{"formula": "gallium tin oxide GaSnO2", "sg": "Pna21", "xc": "r2SCAN+rVV10", "magnetization M [μ_B/atom]": 0.0}